- adsorbed CF4 on clean RuAl(110), associative (non-dissociative) adsorption at 1.00 nm⁻²: r2SCAN+rVV10 net atoms-in-molecules (Bader) charge on the adsorbate -0.05 e, ΔΦ_ads -0.15 eV
- Σ3 (111)[1-10] symmetric tilt grain boundary in rock-salt MgO: r2SCAN meta-GGA largest interstitial void radius, measured to the nearest nucleus 1.83 Å
- gaseous Li(allyl), name: (allyl)lithium: binary-encounter-Bethe (BEB) theory on Hartree-Fock orbitals with an ωB97M-V threshold (remark: not checked against measurements) total electron impact ionisation cross-section at 50 eV 9.93 Å², total electron impact ionisation cross-section at 70 eV 10.1 Å², total electron impact ionisation cross-section at 100 eV 9.54 Å², total electron impact ionisation cross-section at 200 eV 7.29 Å², total electron impact ionisation cross-section at 500 eV 4.17 Å², total electron impact ionisation cross-section at 1000 eV 2.50 Å²
- Ga1 N1, Ga vacancy defect complexed with an Al atom occupying a Ga lattice site (VGa–AlGa), charge 0, spin 3/2, about Cs symmetry, nucleus: Ga with 4 N at 1.92 to 1.96 Å, 1.92 Å from the atom with the most spin, mean of 2 alike, the lower in isotropic coupling's size of 2 such: HSE06 hybrid DFT (remark: the isotropic part lacks core polarization) A_iso(⁶⁹Ga) -30.7 MHz, b(⁶⁹Ga) (axial hf term, A∥ = a + 2b) -0.35 MHz
- bare copper(111), reaction Ru(EtCp)2 → C14H17Ru* + H* (by C-H scission; Ru(EtCp)2 = bis(ethylcyclopentadienyl)ruthenium) at a full inhibitor layer of pyridine (bound by pyridine → C5H4N* + ½ H2; 4.7 per nm²), at a gas pressure of 10 Pa, in a 1.48 nm² simulation cell: transition-state theory on optB88-vdW//r2SCAN+rVV10 (remark: not checked against measurements; the inhibitors move aside, over an unknown barrier; with estimated vibrations) Arrhenius activation energy Ea with the adsorbed state as initial state, T = 250 °C 2.50 eV, log10 of the rate constant from the adsorbed state in s⁻¹ at 250 °C -10.3, log10 of the rate constant of the reverse reaction in s⁻¹ at 250 °C 9.1, lg of the reactive collision probability at the surface at 250 °C -22.3
- bare α-Al2O3(0001), N atom (in C6H18N3Zr; bonded to 2 C and Zr, and to Al of the surface; one of 2 alike) of reacted ZrCp(NMe2)3 (split into C6H18N3Zr (on Al and O) and C5H5 (on Al)), coverage 0.73 per nm²: r2SCAN ΔSCF on r2SCAN+rVV10 geometries (remark: not checked against measurements; other products may be lower) ΔEB(N 1s) vs. gas-phase CpZr[N(CH3)2]3 (N bonded to 2 C and Zr) 0.86 eV, initial-state part of the N 1s shift (relative to N bonded to 2 C and Zr in gaseous ZrCp(NMe2)3) 1.34 eV, final-state (screening) part of the N 1s shift (relative to N bonded to 2 C and Zr in gaseous ZrCp(NMe2)3) -0.48 eV
- low-density non-crystalline InGaZnO4 (mass density 4.75 g/cm³), O atom (bonded to 1 In, 1 Ga and 1 Zn; 2.93 Å from the defect) at an O vacancy holding one H (charge -1; as H on metal; the missing O was bonded to 2 In, 1 Ga and 1 Zn; nearest metals Zn at 2.1 Å, Ga at 2.2 Å, In at 2.6 Å, Ga at 3.2 Å and In at 3.2 Å): r2SCAN meta-GGA (remark: such values missed their lab check; a learned potential made the glass; it may ionize in a larger cell; metals trap two of the electrons, and in HSE06 such forms are almost never as stable as charge +1; includes a lasting rearrangement of the glass) C_Q(¹⁷O) 4.23 MHz, electric-field-gradient (EFG) asymmetry η 0.77
- the gas-phase dissociation TMDSO → (CH3)2SiHOSi(CH3)2 + H, parent molecule: 1,1,3,3-tetramethyldisiloxane: PBE0-D3(BJ)//ωB97X-D3(BJ) (remark: not checked against measurements) dissociation energy at 0 K 3.80 eV
- a-TiO2 with an OH site density of 4.1 sites/nm², reaction [C4H10O3P]H* + Hf(NMe2)4 → [C4H10O3P]Hf(NMe2)3* + HNMe2 (Hf(NMe2)4 = tetrakis(dimethylamido)hafnium) at a full inhibitor layer of butylphosphonic acid (bound by BuPO3H2 + OH* → PC4H10O3* + H2O; 3.4 per nm²), cell footprint 1.46 nm²: rev-vdW-DF2//r2SCAN+rVV10 (remark: not checked against measurements; one patch of a glass that a learned potential made) ΔE, separated reactants → adsorbed products -1.74 eV
- amorphous In-Zn oxide (In:Zn = 1:1), In atom (bonded to 6 O; 2.60 Å from the defect) at interstitial H (charge +1; as a hydroxyl; nearest metals Zn at 2.4 Å, Zn at 2.6 Å, In at 2.6 Å, In at 2.8 Å and In at 3.0 Å): r2SCAN meta-GGA (remark: not checked against measurements; a learned potential made the glass; without the cell's charged background, about 0.2 eV higher per unit of positive charge; with the core hole its sign may differ) In 1s BE shift (initial state only) vs. mean In BE of the defect-free film 0.12 eV, In 1s binding energy shift in the initial-state approximation, relative to the same atom without the defect 0.07 eV
- hydroxylated monoclinic ZrO2(-111) with 4.5 bridging OH nm⁻², (dimethylamino)trimethylsilane adsorbed, at a gas pressure of 10 Pa, in a 1.33 nm² simulation cell: transition-state theory on r2SCAN+rVV10 (remark: not checked against measurements; includes a rearrangement of the surface) common logarithm of the fraction of sites occupied by the intact molecule at equilibrium at 250 °C, disregarding reactions -5.1
- gaseous 1,2,4-triazole, C atom (bonded to H and 2 N; C-N 1.32 to 1.34 Å), free molecule: r2SCAN ΔSCF on r2SCAN+rVV10 geometries C 1s photoelectron peak position on a vacuum-referenced binding-energy scale calibrated with one experimental line 292.76 eV, EB(C 1s) − EB(C 1s of C bonded to 4 H in gas-phase CH4) 1.92 eV, C 1s initial-state shift vs. C bound to 4 H in CH4(g) 2.71 eV, final-state effect on the C 1s core-electron binding energy shift from C bonded to 4 H in gaseous CH4 -0.79 eV
- Pt(MeCp)Me3 adsorbed on bare Pt(111), associative (non-dissociative) adsorption at 0.94 nm⁻²: r2SCAN+rVV10 (remark: partly dissociated, with a bond stretched by over 18%) net atoms-in-molecules (Bader) charge on the adsorbate 0.30 e, ΔΦ_ads -2.07 eV
- Al1 Sb1, Zn atom occupying an Al lattice site (ZnAl), defect charge -1, concentration 1e20 cm⁻³, carrier-phonon scattering not included: PBEsol (partly with r2SCAN force constants) + T-matrix and Boltzmann transport (remark: the same calculation in r2SCAN missed its lab check on dopants that give free carriers; the defect's scattering is probably a little low) phonon thermal conductivity at room temperature with defect-induced force-constant changes but no mass difference 37.5 W/(m·K)
- B-Ta2O5 in C2/c, interstitial Li, with the pure elements as reservoirs: HSE06 hybrid DFT (remark: a lower state may be missing; not converged with the cell's size; not checked against measurements) defect formation energy ΔHD,q (q = 0, EF = EV) -0.99 eV
- C in Fd-3m, O substitutional (OC), charge -2, atom: C with 1 O at 1.37 Å and 3 C at 1.51 to 1.59 Å, 1.4 Å from the defect: HSE06 ΔSCF on r2SCAN geometries (remark: such values missed their lab check) C 1s BE shift vs. pristine crystal -0.23 eV
- β-Si3N4 in P6_3/m, Zr atom occupying a Si lattice site (ZrSi): r2SCAN with HSE06 band edges (remark: a charge may not be stable; a further charge may be stable; the carriers may be the host's own) lowest stable charge state q -4 e
- asymmetric 53° grain boundary (12 -10 -2 3)/(-4 -6 10 13) in hcp Ru with interstitial O, MLIP stability rank 1/161 (rank 1 most stable), solute coverage 0.77 atoms/nm²: LAK + Landauer transport (remark: the same calculation in r2SCAN missed its lab check on pure metals' clean boundaries) ΔRA relative to the clean boundary 0.039 fΩ m², ASR (area-specific resistance) 0.834 fΩ m², average reflection probability of electrons arriving from the (12 -10 -2 3) grain 53.5 %, average reflection probability of electrons arriving from the (-4 -6 10 13) grain 60.5 %, Landauer conductance per unit area 0.6831 ×10¹⁵ S/m²
- Cl on an outer site of N in free-standing monolayer MoSi2N4: HSE06 hybrid DFT (remark: such values missed their lab check) (0/−) defect level above the top of the valence band 1.82 eV, (0/−) defect level below the bottom of the conduction band 0.47 eV, defect level ε(0/-1) with respect to the vacuum level -3.98 eV
- H2S(ads) on clean Ni(100), coverage 1.04 per nm², reacted: split into S (on Ni) and 2 × H (on Ni), 2 S-H bonds opened: r2SCAN+rVV10 (remark: this method missed its lab check; other products may be lower) reactive adsorption energy relative to the gas-phase molecule (negative = exothermic) -4.13 eV
- dissociation of adsorbed SiF2I into SiF2* and I* on Si-terminated NbSi2(10-12): RPBE//rev-vdW-DF2 (remark: not checked against measurements) energy of reaction with all species adsorbed separately -0.40 eV
- a rearranged form of α-cristobalite SiO2(101) with NH2, after replacing 2.5 NH2 per nm² by Cl, 1.63 nm² cell: RPBE//r2SCAN+rVV10 (remark: the surface is metastable, as it has a lower form) ΔE_vac vs. the unmodified surface (referenced to the potential deep in the slab) 1.22 eV
- initially bare Mo(100), after adsorbing 10.1 N per nm², reaction 1/2 N2(g) → N(surface), 0.79 nm² cell: RPBE//r2SCAN+rVV10 (remark: r2SCAN+rVV10 missed its lab check; a rebuilt layer, which a real surface needn't reach; r2SCAN+rVV10's magnetism here may be an artefact) mean reaction energy between zero coverage and this coverage -1.53 eV, coverage-averaged reaction energy, 7.6 nm⁻² → this coverage -1.26 eV
- gas-phase dissociation Ru(acac)2(CO)2⁻ → Ru(acac)2(CO)⁻ + CO, acac: acetylacetonato: ωB97M-V//ωB97X-D3(BJ) (remark: not checked against measurements) 0 K dissociation energy 1.28 eV